First-principles data

- GaZn₂Hf₂ (#127): SevenNet-l3i5 (machine-learned potential) modulus of rigidity (Hill average) 30.33 GPa, Hill-averaged Young's modulus 84.04 GPa, elastic stiffness c11 143.6 GPa, elastic stiffness c12 132.9 GPa, elastic stiffness c13 95.71 GPa, elastic stiffness c33 165.4 GPa
- RhMo₂Ta₃ (#123): MACE-MPA-0 (machine-learned potential) modulus of rigidity (Hill average) 91.65 GPa, Hill-averaged Young's modulus 245.2 GPa, elastic stiffness c11 417.5 GPa, elastic stiffness c12 177.9 GPa, elastic stiffness c13 161.2 GPa, elastic stiffness c33 427.0 GPa
- Ga₃InP₃Sb (#156): DFT-PBEsol modulus of rigidity (Hill average) 35.85 GPa, Hill-averaged Young's modulus 91.27 GPa, elastic stiffness c11 116.0 GPa, elastic stiffness c12 48.53 GPa, elastic stiffness c13 32.00 GPa, elastic stiffness c33 146.4 GPa
- InRuZr₆ (#148): MACE-MPA-0 (machine-learned potential) modulus of rigidity (Hill average) 41.36 GPa, Hill-averaged Young's modulus 108.7 GPa, elastic stiffness c11 156.5 GPa, elastic stiffness c12 61.25 GPa, elastic stiffness c13 72.36 GPa, elastic stiffness c33 151.2 GPa
- In₆P₄SbAs (#21): DFT-PBEsol modulus of rigidity (Hill average) 27.83 GPa, Hill-averaged Young's modulus 72.18 GPa, largest normal-mode wavenumber at the simulation cell's Brillouin-zone center 315.7 cm-1, energy of mixing ΔE_mix (reference states: In₃P₂As and In₃P₂Sb, both in space group I4̄m2) 2.379 meV/atom, isotropic Poisson ratio (VRH) 0.297, empirically predicted hardness HV 4.203 GPa
- AuCa₂O₂Br (#166): DFT-PBEsol modulus of rigidity (Hill average) 22.86 GPa, Hill-averaged Young's modulus 61.13 GPa, elastic stiffness c11 99.13 GPa, elastic stiffness c12 50.74 GPa, elastic stiffness c13 37.33 GPa
- chalcopyrite-type ZnGeP₂: optB88-vdW modulus of rigidity (Hill average) 42.41 GPa, Hill-averaged Young's modulus 106.3 GPa, elastic stiffness c11 116.3 GPa, elastic stiffness c12 49.29 GPa, elastic stiffness c13 50.16 GPa, elastic stiffness c33 114.9 GPa
- PtPdTe2Se2 (Pc): SevenNet-0 (machine-learned potential) modulus of rigidity (Hill average) 7.62 GPa, Hill-averaged Young's modulus 22.14 GPa, isotropic Poisson ratio (VRH) 0.453, isotropic aggregate VP 3.166 km/s, transverse sound velocity vt of the polycrystalline aggregate 0.933 km/s, elastic Debye temperature θD 112.0 K
- Y5RhPd4 (P4/mmm): PET-OMat-S (machine-learned potential) modulus of rigidity (Hill average) 31.43 GPa, Hill-averaged Young's modulus 84.52 GPa, elastic stiffness c11 131.6 GPa, elastic stiffness c12 71.91 GPa, elastic stiffness c13 68.39 GPa, elastic stiffness c33 134.1 GPa
- In₂Rh₄LaCa (#187): PET-OMAD-S (machine-learned potential) modulus of rigidity (Hill average) 25.41 GPa, Hill-averaged Young's modulus 68.81 GPa, elastic stiffness c11 141.4 GPa, elastic stiffness c12 83.11 GPa, elastic stiffness c13 57.44 GPa, elastic stiffness c33 78.89 GPa
- Ni₁₂CoRh₃ (#123): PET-OMat-S (machine-learned potential) modulus of rigidity (Hill average) 90.67 GPa, Hill-averaged Young's modulus 235.7 GPa, elastic stiffness c11 265.6 GPa, elastic stiffness c12 158.8 GPa, elastic stiffness c13 161.6 GPa, elastic stiffness c33 268.2 GPa
- Y6In3O2 (I4/mmm): MACE-MPA-0 (machine-learned potential) modulus of rigidity (Hill average) 29.73 GPa, Hill-averaged Young's modulus 75.92 GPa, elastic stiffness c11 91.22 GPa, elastic stiffness c12 46.77 GPa, elastic stiffness c13 31.59 GPa, elastic stiffness c33 107.7 GPa
- RuZr₂Ge₂ (#127): PET-MAD-S 1.6 (machine-learned potential) modulus of rigidity (Hill average) 54.69 GPa, Hill-averaged Young's modulus 146.6 GPa, elastic stiffness c11 191.6 GPa, elastic stiffness c12 160.5 GPa, elastic stiffness c13 120.3 GPa, elastic stiffness c33 196.8 GPa
- CrLiRb₂Br₆ (#164): DFT-PBEsol modulus of rigidity (Hill average) 4.61 GPa, Hill-averaged Young's modulus 12.27 GPa, elastic stiffness c11 28.69 GPa, elastic stiffness c12 9.04 GPa, elastic stiffness c13 2.05 GPa, elastic stiffness c33 26.89 GPa
- In₂TlRbCl₄ (#10): PBEsol0+SOC modulus of rigidity (Hill average) 6.72 GPa, Hill-averaged Young's modulus 18.24 GPa, largest normal-mode wavenumber at the simulation cell's Brillouin-zone center 151.2 cm-1, isotropic Poisson ratio (VRH) 0.358, isotropic aggregate VP 2.679 km/s, transverse sound velocity vt of the polycrystalline aggregate 1.261 km/s
- LiCsTeBr₆ (#149): SevenNet-l3i5+D3(BJ) (machine-learned potential) modulus of rigidity (Hill average) 4.63 GPa, Hill-averaged Young's modulus 12.17 GPa, elastic stiffness c11 20.70 GPa, elastic stiffness c12 8.92 GPa, elastic stiffness c13 8.16 GPa, elastic stiffness c33 11.57 GPa
- Y3Pd3Zn2Cd (Amm2): PET-MAD-S 1.6 (machine-learned potential) modulus of rigidity (Hill average) 26.45 GPa, Hill-averaged Young's modulus 71.71 GPa, largest normal-mode wavenumber at the simulation cell's Brillouin-zone center 172.0 cm-1, energy of mixing ΔE_mix (reference states: YPdZn and YPdCd, both in space group P6̄2m) 3.499 meV/atom, isotropic Poisson ratio (VRH) 0.356, isotropic aggregate VP 3.950 km/s
- Co4Pd (R-3m): MEAM (force field) modulus of rigidity (Hill average) 90.74 GPa, Hill-averaged Young's modulus 239.1 GPa, elastic stiffness c11 335.0 GPa, elastic stiffness c12 154.8 GPa, elastic stiffness c13 151.1 GPa, elastic stiffness c33 384.0 GPa
- ordered Ba₀.₂₅Sr₀.₇₅O₂ (#69): SevenNet-l3i5 (machine-learned potential) modulus of rigidity (Hill average) 25.63 GPa, Hill-averaged Young's modulus 67.58 GPa, largest normal-mode wavenumber at the simulation cell's Brillouin-zone center 901.7 cm-1, energy of mixing ΔE_mix (reference states: SrO₂ and BaO₂, both in space group Immm) 12.21 meV/atom, isotropic Poisson ratio (VRH) 0.318, isotropic aggregate VP 4.623 km/s
- Mn6Fe3CoNi2 (Cm): MACE-MPA-0 (machine-learned potential) modulus of rigidity (Hill average) 98.04 GPa, Hill-averaged Young's modulus 244.4 GPa, largest normal-mode wavenumber at the simulation cell's Brillouin-zone center 250.5 cm-1, energy of mixing ΔE_mix (reference states: Mn₂FeNi and Mn₂FeCo, both in space group Cm) 0.116 meV/atom, isotropic Poisson ratio (VRH) 0.247, isotropic aggregate VP 5.802 km/s
- Ag2CdSnS3Se (Cm): PET-OMat-S+D3(BJ) (machine-learned potential) modulus of rigidity (Hill average) 13.67 GPa, Hill-averaged Young's modulus 37.88 GPa, isotropic Poisson ratio (VRH) 0.385, isotropic aggregate VP 3.762 km/s, transverse sound velocity vt of the polycrystalline aggregate 1.625 km/s, elastic Debye temperature θD 187.1 K
- CdZn₃Mg₄S₈ (#1): PET-OMat-S (machine-learned potential) modulus of rigidity (Hill average) 22.67 GPa, Hill-averaged Young's modulus 60.29 GPa, largest normal-mode wavenumber at the simulation cell's Brillouin-zone center 349.5 cm-1, energy of mixing ΔE_mix (reference states: MgCdS₂ and MgZnS₂, both in space group Cm) 2.535 meV/atom, isotropic Poisson ratio (VRH) 0.330, isotropic aggregate VP 5.390 km/s
- Ni₃Fe₂ (#12): MEAM (force field) modulus of rigidity (Hill average) 75.91 GPa, Hill-averaged Young's modulus 199.2 GPa, isotropic Poisson ratio (VRH) 0.312, isotropic aggregate VP 5.758 km/s, transverse sound velocity vt of the polycrystalline aggregate 3.011 km/s, elastic Debye temperature θD 445.4 K
- ordered CdSe₀.₅S₀.₅ (#65): DFT (r2SCAN) modulus of rigidity (Hill average) 11.05 GPa, Hill-averaged Young's modulus 30.95 GPa, energy of mixing ΔE_mix (reference states: CdSe and CdS, both in space group P42/mnm) 2.580 meV/atom, isotropic Poisson ratio (VRH) 0.400, isotropic aggregate VP 3.681 km/s, transverse sound velocity vt of the polycrystalline aggregate 1.504 km/s
- CaFAt (#129): rVV10 modulus of rigidity (Hill average) 15.99 GPa, Hill-averaged Young's modulus 40.35 GPa, elastic stiffness c11 78.52 GPa, elastic stiffness c12 13.65 GPa, elastic stiffness c13 15.46 GPa
- AlZn₂Mg₂ (#127): PET-OMAD-S (machine-learned potential) modulus of rigidity (Hill average) 25.85 GPa, Hill-averaged Young's modulus 67.34 GPa, elastic stiffness c11 96.11 GPa, elastic stiffness c12 44.93 GPa, elastic stiffness c13 39.50 GPa, elastic stiffness c33 76.73 GPa
- Zn₃Mg₂S₄Se (#8): MACE-MPA-0 (machine-learned potential) modulus of rigidity (Hill average) 24.78 GPa, Hill-averaged Young's modulus 65.47 GPa, isotropic Poisson ratio (VRH) 0.321, isotropic aggregate VP 5.258 km/s, transverse sound velocity vt of the polycrystalline aggregate 2.701 km/s, elastic Debye temperature θD 320.9 K
- In₄Pt₁₆CeLa₃ (#215): MACE-MPA-0 (machine-learned potential) modulus of rigidity (Hill average) 50.42 GPa, Hill-averaged Young's modulus 135.9 GPa, largest normal-mode wavenumber at the simulation cell's Brillouin-zone center 207.7 cm-1, energy of mixing ΔE_mix (reference states: CePt₄In and LaPt₄In, both in space group F4̄3m) 0.964 meV/atom, isotropic Poisson ratio (VRH) 0.347, isotropic aggregate VP 3.805 km/s
- FePdCo₃ (#63): MACE-MPA-0 (machine-learned potential) modulus of rigidity (Hill average) 56.22 GPa, Hill-averaged Young's modulus 151.6 GPa, largest normal-mode wavenumber at the simulation cell's Brillouin-zone center 236.8 cm-1, isotropic Poisson ratio (VRH) 0.348, isotropic aggregate VP 5.143 km/s, transverse sound velocity vt of the polycrystalline aggregate 2.481 km/s
- Cr4Al (I4/m): PET-OMat-S (machine-learned potential) modulus of rigidity (Hill average) 102.7 GPa, Hill-averaged Young's modulus 261.0 GPa, elastic stiffness c11 320.2 GPa, elastic stiffness c12 118.3 GPa, elastic stiffness c13 124.7 GPa, elastic stiffness c33 334.2 GPa
- NiCuSrF₆ (#5): DFT-PBEsol modulus of rigidity (Hill average) 23.49 GPa, Hill-averaged Young's modulus 63.33 GPa, largest single-site spin moment (m_max) 1.719 μ_B, isotropic Poisson ratio (VRH) 0.348, isotropic aggregate VP 4.831 km/s, transverse sound velocity vt of the polycrystalline aggregate 2.333 km/s
- SnZrAg₆Se₈ (#38): PET-OMat-S (machine-learned potential) modulus of rigidity (Hill average) 7.76 GPa, Hill-averaged Young's modulus 22.06 GPa, largest normal-mode wavenumber at the simulation cell's Brillouin-zone center 237.1 cm-1, energy of mixing ΔE_mix (reference states: Ag₃SnSe₄ and Ag₃ZrSe₄, both in space group I4̄2m) 0.634 meV/atom, isotropic Poisson ratio (VRH) 0.421, isotropic aggregate VP 3.209 km/s